amorphous Ga-Zn oxide (Ga:Zn = 1:1), O atom (bonded to 1 Ga and 2 Zn; to 2 Ga and 1 Zn without the defect; 3.76 Å from the defect) at interstitial H (charge -1; as a hydroxyl; nearest metals Ga at 2.4 Å, Ga at 2.6 Å, Zn at 2.7 Å, Ga at 2.8 Å and Ga at 2.8 Å) by r²SCAN (remark: not checked against measurements; a learned potential made the glass; metals trap two of the electrons; without the cell's charged background, about 0.2 eV higher per unit of positive charge; with the core hole its sign may differ) → initial-state O 1s binding-energy shift (relative to its element's mean in the defect-free film) -0.73 eV, initial-state O 1s binding-energy shift (relative to the same atom without the defect) -0.79 eV
α-cristobalite SiO2(101) with 4.9 single silanols per nm², C atom (in C4H11HfO2; bonded to 3 H and C; one of 2 alike) of the adsorbed product of the step O-Hf(OEt)3* → O-HfH(OEt)2* + MeCH=O (earlier: Hf(OEt)4 monomer binds at O-H and loses OEt as EtOH), coverage 0.61 per nm² by r²SCAN on r²SCAN+rVV10 geometries (remark: the product may have lower forms) → Bader charge of C (ground state) 0.00 e, Bader charge of C (with the core hole, counting its charge) -1.08 e, adsorbate's gain of Bader electrons with the core hole (which overstates the charge transfer) 0.08
Hf₀.₇₅Zr₀.₂₅O₂ with the monoclinic P21/c structure, Sc acceptors on 12.5% of the cation sublattice, O-site vacancies (3.12%) providing charge compensation, zero stress, one Hf₂₁Zr₇Sc₄O₆₂ special quasirandom structure (SQS) by HSE06 (remark: not checked against measurements) → shortest edge of the pseudocubic cell 5.148 Å, middle edge of the pseudocubic cell 5.163 Å, longest edge of the pseudocubic cell 5.300 Å
low-density a-InGaZnO₄ model with ρ = 4.75 g·cm⁻³, O atom (neighbours Ga at 1.90 Å (which has 4 O), Zn at 1.97 Å (4 O), In at 2.16 Å (5 O), In at 2.42 Å (5 O)), defect-free, melt-quenched sample 5, broadened by 1 eV, energy scale aligned to the experimental peak of ZnO by r²SCAN with a full core hole (remark: such values missed their lab check; a learned potential made the glass) → onset of the O K-edge absorption (where the cross-section reaches 0.25 Mb) 531.98 eV, centroid of the O K-edge absorption (over 528 to 548 eV) 538.53 eV, peak energy of the O K-edge absorption (1st of 4 peaks) 534.7 eV, peak energy of the O K-edge absorption (2nd of 4 peaks) 536.5 eV, peak energy of the O K-edge absorption (3rd of 4 peaks) 539.4 eV, peak energy of the O K-edge absorption (4th of 4 peaks) 543.6 eV
p(2×2) asymmetric-dimer reconstruction of clean Ge(100), F atom (bonded to C; F-C 1.37 Å; one of 4 alike) of intact adsorbed hexafluorobutadiene, at a coverage of 0.78/nm² by HSE06 ΔSCF on r²SCAN+rVV10 geometries (remark: its lab check passed, but had no case like this) → core-level F 1s binding energy (from the vacuum level of the adsorbate-free surface, calibrated to one measured line) 691.07 eV
alpha-Al₂O₃, Ru-on-Al substitution, charge +1, spin 1, about C1 symmetry, nucleus: Al with 6 O at 1.83 to 2.02 Å, 2.85 Å from the atom with the most spin by r²SCAN on HSE06 geometries → quadrupole coupling eQVzz/h of ²⁷Al -2.61 MHz, net spin on the atom (in its Voronoi cell) 0.003 electrons
diffusion of the pair of substitutional Co and a vacancy on Al sites in bulk CsCl-type RhAl by r²SCAN (remark: not checked against measurements) → migration barrier 2.61 eV
gas-phase reaction Hf(MeCp)2(CH3)2 + Si(NH2)4 → Hf(MeCp)(CH3)2(NH2) + Si(NH2)3(cyclo[C(CH3)CHCHCHCH]), second reactant: a molecular model of an amino group; surface modeled: silicon nitride by PW6B95-D3(BJ)//ωB97X-D3(BJ) (remark: not checked against measurements; another of the model's groups binds in the highest saddle, which may lie too low) → activation enthalpy at 298 K (from separated reactants, singlet path) 166.9 kJ/mol
Ga₂O₃ model cluster Ga(OH)₂(H₂O)-OGa(OH)₂(H₂O) at the first transition state of its gallium–oxygen bond cleavage by H₂SO₄ in aqueous medium, 3 further explicit waters, etchant at 1 mol/L, its parts already together, a path on which the metal first binds the new group; at this point: Ga-O forms by ωB97M-V/SMD//B3LYP-D4 → Ga-O Wiberg bond order (forming bond) 0.12
α-GeSe (Pnma, #62), Pt-on-Ge substitution by DD-RSH-CAM (remark: a further charge may be stable) → highest stable charge 0.00 e, lowest stable charge -2 e
wet-etch step in which HF₂⁻(aq) cleaves the Si-Si bond of SiH₃-SiH₃ (cluster model of Si), extra explicit H2O: 6, etchant: 1 mol/L, pathway: direct, no adduct by ωB97M-V/SMD//B3LYP-D4 (remark: this method missed its lab check) → Gibbs energy barrier at 25 °C (largest rise from the reactants or any minimum reached first) 103.9 kJ/mol, log10 of the Eyring rate per bond in s⁻¹ (25 °C, 1 mol/L of etchant) -5.4, log10 of the second-order Eyring rate constant per bond in L mol⁻¹ s⁻¹ (25 °C, dilute limit) -5.4
In vacancy near the interface of In₀.₅Ga₀.₅As strained in-plane to the InP(001) lattice, 8.1 Å into the In0.5Ga0.5As from interface 1, at a site bonded to 4 As, Fermi level at the VBM of In0.5Ga0.5As, against tetragonal In by HSE06 (remark: one site in one model; the defect moves or rebonds away from this site; a hybrid's energy for a metal is a doubtful reference; not checked against measurements) → formation energy (charge +3) 2.77 eV, formation energy (charge +2) 3.04 eV, formation energy (charge 0) 3.63 eV
diffusion of silicon along the Σ3 (112)[1-10] symmetrical tilt grain boundary in face-centered cubic rhodium by r²SCAN (remark: this method missed its lab check) → energy of the substitutional Si above the most stable state of Si there 0.00 eV, energy of the pair of substitutional Si and a vacancy on Rh sites above the most stable state of Si there 1.28 eV, energy of the Si interstitial or interstitialcy above the most stable state of Si there 0.37 eV
the reactant complex of the gas-phase protolysis Ti(CH3O)Cl3 + CH3OH → Ti(CH3O)2Cl2 + HCl, singlet by ωB97M-V//ωB97X-D3(BJ) (remark: not checked against measurements) → enthalpy at 298 K relative to the separated reactants -53.6 kJ/mol
a bilayer of GaSe-type GaInTe2 (Te-Ga-In-Te from the bottom) in AbbA BccB stacking, sites lettered from the bottom, anions in capitals by optB86b-vdW (remark: not checked against measurements) → valence band maximum relative to the vacuum above -5.248 eV, conduction band minimum relative to the vacuum above -4.424 eV
amorphous In-Ga-Zn oxide (In:Ga:Zn = 1:1:2), Ga atom (bonded to 4 O; 2.97 Å from the defect) at an O vacancy (charge +2; the missing O was bonded to 2 Ga and 1 Zn; nearest metals Zn at 2.6 Å, Ga at 2.9 Å, Ga at 3.0 Å, Zn at 3.1 Å and Zn at 3.2 Å) by LAK on r²SCAN geometries (remark: such values missed their lab check; a learned potential made the glass; includes a lasting rearrangement of the glass) → quadrupole coupling C_Q of ⁷¹Ga 23.6 MHz
4H-SiC, O-on-C substitution neighboring H at an interstitial site, quasi-cubic (k) C site, total magnetic moment 1 μB for q = 0 and 0 μB for q = -1, metastable configuration for q = 0 by HISS → mass-weighted displacement ΔQ between the charge states (0/-1) 5.63 amu^½ Å, largest displacement of an atom between the charge states (0/-1) 0.98 Å
HfO₂ (polar orthorhombic, No. 29) doped with Mg and Nb on 3.12% and 6.25% of the cation sites respectively, zero stress, one Hf₂₉Nb₂MgO₆₄ special quasirandom structure (SQS) by r²SCAN (remark: not checked against measurements) → lattice constant a 5.242 Å, lattice constant b 5.016 Å, lattice constant c 5.051 Å
Mo_6 on bare Si(100)-p(2×2) with tilted (buckled) dimers, lowest-lying isomer found, unreacted with the support by PBEsol (remark: the same calculation in r2SCAN+rVV10 missed its lab check; an atom lies within the surface; may include a change of the surface itself; rests on an intact structure that is metastable against reacting with the surface; a cluster reacted with the surface in this method; the heaped form may be barely stable, or a saddle; the flat form isn't level) → energy per atom relative to the bulk metal 1.15 eV, binding energy per atom against free atoms (positive if bound) 5.97 eV, energy to split into adsorbed clusters of 3 and 3 atoms 1.38 eV
product complex of the gas-phase silylation Ir(EtCp)(CO)2 + SiH4 → Ir(SiH3)(CO)2 + EtCpH, singlet; EtCpH: 1-ethylcyclopentadiene by ωB97X-D3(BJ) → Ir-C distance (bond that the reaction breaks) 2.17 Å, Ir-C Mayer bond order (bond that the reaction breaks) 2.06, H-Si distance (bond that the reaction breaks) 2.97 Å, H-Si Mayer bond order (bond that the reaction breaks) 0.00, Ir-Si distance (bond that the reaction forms) 2.40 Å, Ir-Si Mayer bond order (bond that the reaction forms) 0.80
bixbyite In2O3 (Ia-3), Mn on In's site, C2-symmetric In site, charge +1, 3 unpaired electrons, no free-carrier scattering, 1e20 defects/cm³ by r²SCAN + T-matrix and Boltzmann transport (remark: this method missed its lab check on dopants that give free carriers; the defect's scattering is probably a little low; leaves out scattering by the defect's spin or reorientation) → lattice thermal conductivity at 200 K 20.5 W/(m K), lattice thermal conductivity at 400 K 9.14 W/(m K), lattice thermal conductivity at 600 K 6.13 W/(m K)
wurtzite AlN, As-on-Al substitution, total magnetic moment 0 μB for q = 0 and 1 μB for q = -1 by HISS (remark: one charge is never the lowest (negative U); the carrier changes its orbital on the way; such barriers missed their lab check, and real ones can be far lower) → Marcus capture barrier (electron capture at charge 0) 0.01 eV, Marcus capture barrier (hole capture at charge -1) 1.76 eV
TiTaN₂ (titanium tantalum nitride) (I4₁/amd, #141), Sb diffusing by the vacancy mechanism, ordered alloy, substitutional on the N site, paired with a N vacancy by PBEsol on r²SCAN geometries (remark: the same calculation in r2SCAN missed its lab check) → activation energy of diffusion at a fixed vacancy concentration 1.60 eV
bare m-ZrO₂(001) surface, surface Zr atom (bonded to 4 O, and to 2 O of the adsorbate; 0.8 Å below the adsorbate-free surface's top heavy atom) beside reacted acetylacetone (enol) (split into C5H7O2 (on Zr) and H (on O)), at a coverage of 0.93/nm² by HSE06 ΔSCF on r²SCAN+rVV10 geometries (remark: its lab check passed, but had no case like this; the surface is metastable, as it has a lower form; its calibration, in a metal, may not carry over; other products may be lower; less sure for a transition metal in a compound) → core-level Zr 3d5/2 binding energy (from the vacuum level of the adsorbate-free surface, calibrated to one measured line) 187.25 eV
gaseous Ir(SiH3)(CO), name: carbonyl(silyl)iridium by binary-encounter-Bethe (BEB) theory on G0W0 levels//ωB97X-D3(BJ) (remark: not checked against measurements) → total electron-impact ionization cross section at 70 eV 15.5 Å², total electron-impact ionization cross section at 100 eV 14.8 Å², total electron-impact ionization cross section at 200 eV 11.7 Å², total electron-impact ionization cross section at 500 eV 6.84 Å², total electron-impact ionization cross section at 1000 eV 4.14 Å²
Cl at the Cu(111)/α-Al₂O₃(0001) coincidence interface with O-terminated α-Al₂O₃, substitutional at the Cu site under greatest compression, 0.72 nm² per solute, 13:4 supercell matching, rotation 13.9°, in-plane strain in Al₂O₃ of -4.2% and -4.2% by r²SCAN (remark: not checked against measurements; an idealized interface, with no sites tried inside the Al2O3; the host has moments that may be an artifact; the solute relaxes over 1 Å off that site) → segregation energy from a substitutional site in bulk Cu (negative if bound) 0.29 eV
zinc blende GaP (F-43m, #216), Ga-on-P antisite defect, most stable configuration of each charge state by HSE06 (remark: not checked against measurements) → transition level above valence band (-1/-2) 1.21 eV, pressure coefficient of the transition level's height above the valence band (-1/-2) 5 meV/GPa, pressure coefficient of the transition level's depth below the conduction band (-1/-2) -25 meV/GPa
CH₄ on the unhydroxylated, clean rutile GeO₂(110) slab, adsorbed as the whole molecule, 0.93 per square nanometre by r²SCAN+rVV10 → shortest nonbonded distance from adsorbate C to surface Ge 3.12 Å, largest change in C-H bond length on adsorption 0.005 Å
MgO (Fm-3m), Au on Mg's site, net spin 2 μB at charge +1 and 1 μB at charge 0 by DD-r²SCAN (remark: the spin is unsure; such values missed their lab check) → relaxation energy (charge +1, from the geometry of charge 0) 1.35 eV, Huang Rhys factor (charge +1, from the geometry of charge 0) 21, effective phonon energy (charge +1, along the +1/0 configuration coordinate) 57 meV, relaxation energy (charge 0, from the geometry of charge +1) 1.46 eV, Huang Rhys factor (charge 0, from the geometry of charge +1) 22, effective phonon energy (charge 0, along the +1/0 configuration coordinate) 59 meV
hydroxylated monoclinic HfO₂(-111) surface (2.3 terminal OH/nm², 2.3 bridging OH/nm²), surface Hf atom (bonded to 6 O, and to N of the adsorbate; 1.5 Å below the adsorbate-free surface's top heavy atom) beside intact adsorbed HNEt2, at a coverage of 0.76/nm² by HSE06 ΔSCF on r²SCAN+rVV10 geometries (remark: its lab check passed, but had no case like this; its calibration, in a metal, may not carry over; less sure for a transition metal in a compound) → core-level Hf 4f7/2 binding energy (from the vacuum level of the adsorbate-free surface, calibrated to one measured line) 21.49 eV
a shorted capacitor of tetragonal (P4mm) BaTiO3 (001) between Pt(001) electrodes, 17 cation planes thick, ending in TiO2, fcc Pt strained to fit the film, abrupt single-domain model, with Nb in place of all the outermost cations at its top interface, polarized toward the top interface, at the interface that the polarization points toward by r²SCAN+rVV10 (remark: not checked against measurements) → distance from the film's outermost cations to the electrode's first plane 2.49 Å, buckling of the electrode's first plane 0.15 Å, Bader charge of the nearer half of the electrode -2.65 e/nm², mean Bader charge of the film's outermost O -1.23 e, greatest height of the film's O beyond its outermost cations -0.37 Å
O on N's site with added H near the interface of Al2O3 on GaN(0001), Ga-face GaN(0001)/Al₂O₃, interface no. 1, 4.1 Å on the GaN side by r²SCAN (remark: one site in one model; one charge is only metastable; the passivant doesn't stay bonded at the defect; its depth differs with its charge; the same calculation in HSE06 missed its lab check) → transition level above valence band of GaN (+2/+1) 3.26 eV